Q: What does transition-state theory on ωB97M-V//r2SCAN+rVV10 give for the reaction O-H* + HfCl4 → O-HfCl3* + HCl at a full inhibitor layer of butylphosphonic acid (bound by BuPO3H2 + OH* → PC4H10O3* + H2O; 0.7 per nm²) on methylated a-SiO<sub>2</sub> slab modeling SiOCH, bearing 2.8 Si-CH<sub>3</sub> groups and 1.4 OH groups per nm² (10 Pa gas pressure, 1.45 nm² cell) (remark: not checked against measurements; one patch of a glass that a learned potential made; the slab may have a lower form; with estimated vibrations)?
A: The log10 of the net rate per site in s⁻¹, ignoring competing reactions (150 °C) is -11.1, the log10 of the net rate per site in s⁻¹, ignoring competing reactions (250 °C) is -6.5 and the log10 of the net rate per site in s⁻¹, ignoring competing reactions (350 °C) is -3.4.

Task: estimate the transition-state theory on HSE06-D3(BJ)//r2SCAN+rVV10 result for the reaction [C4H11N]* + MoO2Cl2 → [C4H11N]·MoO2Cl2 at a full inhibitor layer of butylamine (bound by BuNH2 → C4H11N*; 1.7 per nm²), less one molecule per cell, on amorphous Si3N4 with 4.3 NH2 and 4.3 NH per nm² (1.16 nm² cell, gas at 10 Pa) (remark: not checked against measurements; its edge-sharing tetrahedra may be unusually reactive; one patch of a glass that a learned potential made; the reference layer relaxed to a lower form; the slab has a lower form; with estimated vibrations).
Answer: log10 of the net rate per site in s⁻¹, ignoring competing reactions (250 °C) -8.0, log10 of the net rate per site in s⁻¹, ignoring competing reactions (400 °C) -3.7 and log10 of the net rate per site in s⁻¹, ignoring competing reactions (550 °C) -2.9

Task: estimate the transition-state theory on optB88-vdW//r2SCAN+rVV10 result for the reaction Hf(NMe2)4 → Hf(NMe2)3* + NMe2* (Hf(NMe2)4 = tetrakis(dimethylamido)hafnium) at a full inhibitor layer of acetylacetone (enol) (bound by Hacac → C5H7O2* + ½ H2; 2.7 per nm²), less one molecule per cell, on bare Cu(111) surface (10 Pa gas pressure, 1.48 nm² cell) (remark: not checked against measurements; the inhibitors move aside, over an unknown barrier; the product can fall back, so it assumes a further step that takes 1 s; with estimated vibrations).
Answer: log10 of the net rate per site in s⁻¹, ignoring competing reactions (150 °C) -18.9, log10 of the net rate per site in s⁻¹, ignoring competing reactions (250 °C) -18.8 and log10 of the net rate per site in s⁻¹, ignoring competing reactions (350 °C) -18.7

Task: estimate the transition-state theory on r2SCAN+rVV10 result for the reaction O-[C3H9Si]* + HfCl4 → O-HfCl3* + [C3H9Si]Cl at a full inhibitor layer of (dimethylamino)trimethylsilane (bound by SiMe3(NMe2) + H* → SiC3H9* + C2H7N; 2.5 per nm²), less one molecule per cell, on amorphous Si<sub>2</sub>N<sub>2</sub>O (1.7 NH<sub>2</sub>/nm², 3.4 OH/nm², 3.4 NH/nm²) (10 Pa gas pressure, 1.18 nm² cell) (remark: not checked against measurements; its edge-sharing tetrahedra may be unusually reactive; one patch of a glass that a learned potential made; the slab has a lower form; with estimated vibrations).
Answer: log10 of the net rate per site in s⁻¹, ignoring competing reactions (150 °C) -8.8, log10 of the net rate per site in s⁻¹, ignoring competing reactions (250 °C) -7.4 and log10 of the net rate per site in s⁻¹, ignoring competing reactions (350 °C) -6.4

Q: What does transition-state theory on r2SCAN+rVV10 give for the reaction Mo(C6H6)2 → C12H11Mo* + H* (by C-H scission) on bare Ru(0001) surface (10 Pa gas pressure, 1.01 nm² cell) (remark: this method missed its lab check on sticking probabilities; a structure isn't fully relaxed; assumes that the H is carried off; crowded by its periodic images; the adsorbed molecule has a nearly broken bond)?
A: The log10 of the net rate per site in s⁻¹, ignoring competing reactions (150 °C) is 2.4, the log10 of the net rate per site in s⁻¹, ignoring competing reactions (250 °C) is 4.0, the log10 of the net rate per site in s⁻¹, ignoring competing reactions (350 °C) is 4.1 and the log10 of the net rate per site in s⁻¹, ignoring competing reactions (450 °C) is 4.1.

Q: What does transition-state theory on optB88-vdW//r2SCAN+rVV10 give for the reaction O-H* + MoOF4 → O-MoF4(OH)* on amorphous Ta<sub>2</sub>O<sub>5</sub> surface bearing 4.7 OH groups per nm² (10 Pa gas pressure, 1.27 nm² cell) (remark: r2SCAN+rVV10 missed its lab check on sticking probabilities; a lower path may exist; a proton moves first, over the path's highest saddle; includes a surface proton's move; one patch of a glass that a learned potential made; other bonds change too; the product can fall back, so it assumes a further step that takes 1 s; the slab has a lower form)?
A: The log10 of the net rate per site in s⁻¹, ignoring competing reactions (150 °C) is -1.2, the log10 of the net rate per site in s⁻¹, ignoring competing reactions (250 °C) is -0.9, the log10 of the net rate per site in s⁻¹, ignoring competing reactions (350 °C) is -1.6 and the log10 of the net rate per site in s⁻¹, ignoring competing reactions (450 °C) is -3.2.

Task: estimate the transition-state theory on ωB97M-V//r2SCAN+rVV10 result for the reaction [C5HF6O2]* + Mo(CO)6 → [C5HF6O2]Mo(CO)5* + CO at a full inhibitor layer of hexafluoroacetylacetone (enol) (bound by Hhfac + OH* → C5HO2F6* + H2O; 2.7 per nm²), less one molecule per cell, on amorphous Al<sub>2</sub>O<sub>3</sub> surface bearing 7.2 OH groups per nm² (10 Pa gas pressure, 1.11 nm² cell) (remark: not checked against measurements; one patch of a glass that a learned potential made; the slab has a lower form; with estimated vibrations).
Answer: log10 of the net rate per site in s⁻¹, ignoring competing reactions (150 °C) -13.7, log10 of the net rate per site in s⁻¹, ignoring competing reactions (250 °C) -11.1 and log10 of the net rate per site in s⁻¹, ignoring competing reactions (350 °C) -9.4

Q: What does transition-state theory on r2SCAN+rVV10 give for the reaction [O]* + MoO2Cl2 → Cl* + [O]MoO2Cl* at a full inhibitor layer of acetic acid (bound by AcOH → C2H3O* + O* + ½ H2; 3.9 per nm²) on bare Mo(110) surface (10 Pa gas pressure, 1.54 nm² cell) (remark: not checked against measurements; an unconfirmed saddle; the product can fall back, so it assumes a further step that takes 1 s; with estimated vibrations)?
A: The log10 of the net rate per site in s⁻¹, ignoring competing reactions (250 °C) is -5.3, the log10 of the net rate per site in s⁻¹, ignoring competing reactions (400 °C) is -4.1 and the log10 of the net rate per site in s⁻¹, ignoring competing reactions (550 °C) is -5.0.